Li3CoMn2O6 [C2] | r²SCAN+U | energy above the convex hull: 26 meV per atom | mass density: 4.44 g/cc
C18H4N2O4 [P21/c] | r²SCAN+rVV10 shifted to the HSE06 gap | long-wavelength refractive index: 1.96 | optical permittivity ε_opt: 3.83 | refractive index at a wavelength of 589 nm: 2.11 | long-wavelength birefringence: 0.613 | 589 nm birefringence: 0.779 | photon energy hν at the 1 per micron onset of direct absorption: 2.51 eV
CoNi5 [P4/mmm] | r²SCAN + spin-orbit coupling | Co orbital magnetic moment (spin quantization axis along c): 0.082 μ_B | μ_orb of Co (spins ∥ a): 0.069 μ_B
Y3Ti2Al9 [Immm] | r2SCAN meta-GGA | modulus of rigidity: 60.6 GPa | Young's modulus of elasticity: 148 GPa | Poisson's ratio σ: 0.22 | mass density: 3.65 g/cc | bulk modulus of elasticity: 86.7 GPa | A^U: 0.31
LiAcSbH [P3m1] | r²SCAN + spin-orbit coupling | energy separation of the spin-split valence bands: 0.00 meV | conduction-band spin splitting: 0.00 meV | conduction-band spin-splitting coefficient α: 0.11 eV Å
LaMg2In [F-43m] | r2SCAN meta-GGA | elastic tensor component C11: 64.3 GPa | elastic tensor component C12: 35.5 GPa | elastic tensor component C44: 24.1 GPa
Cs3TaTe2S2 [Fmm2] | r²SCAN+rVV10 | b-axis electron effective mass: 0.60 mₑ | me* along a: 1.3 mₑ | electron effective mass along [001]: 1.9 mₑ
CuAgAu3 [C2/m] | r2SCAN meta-GGA | real part of the dielectric constant at a wavelength of 633 nm: -11 | imaginary part of the dielectric constant at a wavelength of 633 nm: 7.8
C15H12N4OS [P-1] | r²SCAN+rVV10 | modulus of rigidity: 5.8 GPa | Young's modulus of elasticity: 15.3 GPa | Poisson's ratio σ: 0.32 | mass density: 1.59 g/cc | bulk modulus of elasticity: 13.8 GPa | A^U: 6.7
InHTe [C2/m] | r²SCAN+rVV10 | volume: 28.9 Å³/atom
MgSiO3 [Pbcn] | r2SCAN meta-GGA | principal EFG component Vzz at the Si site: -4.04 ×10²¹ V/m² | (Vxx − Vyy)/Vzz at the Si site: 0.43
Na2MnAlS4 [I-4] | r2SCAN meta-GGA | energy above the convex hull: 67 meV per atom | E_coh: 3.82 eV/atom | mass density: 2.47 g/cc